We ran r2SCAN+rVV10 on tetragonal HfH2 (101) on monoclinic AlGa3N4 (010) [wurtzite (11-20)] and found that its shortest distance across is 2.13 Å and its interface dipole is -0.440 eV. When Fm-3m MgS(100) on Pnma Ba3GeO(010) is calculated with r2SCAN+rVV10, the work of separation is 0.725 J/m², the shortest distance across is 1.95 Å and the interface dipole is 1.16 eV. When fcc Cu (111) deposited on orthorhombic InS (010) is calculated with r2SCAN+rVV10 with HSE06 band edges (remark: this method failed a lab check: a barrier's change between two metals on one substrate), the electron barrier is 0.784 eV and the hole barrier is 1.10 eV. We ran r2SCAN+rVV10 with HSE06 band edges on the tetragonal CdZnTe2 (001) [zincblende (100)]/h-YInO3 (10-10) heterojunction and found that its valence offset (film less substrate) is 2.51 eV and its conduction offset (film less substrate) is 0.469 eV. We ran r2SCAN+rVV10 on Pnnm PtGe2(110) on P63/mmc Mg(0001) and found that its work of separation is 1.49 J/m², its shortest distance across is 2.65 Å and its contact potential is 0.587 eV. We ran r2SCAN on Cr3Si/Ge (100) and found that its interface energy is 2.26 J/m². We ran r2SCAN+rVV10 with HSE06 band edges on R-3 BaSnF6(01-12) on F-43m CdSe(110) and found that its valence offset (film less substrate) is -4.50 eV and its conduction offset (film less substrate) is 1.86 eV. We ran r2SCAN+rVV10 on cubic ZnS (110) on tetragonal Si3Ge (112) [diamond structure (110)] and found that its work of separation is 1.97 J/m², its shortest distance across is 2.25 Å and its interface dipole is -0.349 eV. When tetragonal ZnSiAs2 (100) on cubic BaTe (100) is calculated with r2SCAN+rVV10, the work of separation is 0.323 J/m², the shortest distance across is 2.68 Å and the interface dipole is 1.10 eV. When 1L-MoS2 in contact with Ti (10-11) is calculated with r2SCAN+rVV10 (remark: the sheet didn't stay whole), the unrelaxed work of separation is 3.55 J/m², the spacing is 1.63 Å, the work function of the contact is 4.20 eV and the change of vacuum level on adding the sheet is 0.825 eV. We ran r2SCAN+rVV10 with HSE06 band edges on the α-Ge3N4 (10-10)/hexagonal InN (11-20) heterojunction and found that its valence offset (film less substrate) is -0.485 eV and its conduction offset (film less substrate) is 2.65 eV. We ran r2SCAN+rVV10 on fcc Cu (100) on rhombohedral CaMgC2O6 (10-14) and found that its shortest distance across is 2.18 Å and its interface dipole is 0.978 eV. We ran r2SCAN+rVV10 on Pm-3m ScPt3(110) on Fd-3m CoAl2O4(110), fit 2 and found that its shortest distance across is 1.93 Å and its interface dipole is -1.36 eV. We ran r2SCAN with HSE06 band edges on Zr/AlAs (110) (remark: this method failed a lab check: a barrier's change between two contacts on one III–V crystal; this method failed a lab check: a barrier's change between two nitrides or other such compounds on Si or Ge) and found that its electron barrier is 0.634 eV and its hole barrier is 1.36 eV. When fcc Al (110) on tetragonal Ag4SiO4 (110), lattice match 3 is calculated with r2SCAN+rVV10 (remark: this method failed a lab check: work of separation), the work of separation is 2.58 J/m². We ran r2SCAN+rVV10 on rhombohedral Sb2Te2Se (0001) on orthorhombic NaAlF4 (010) and found that its work of separation is 0.216 J/m², its shortest distance across is 3.28 Å and its interface dipole is 0.322 eV.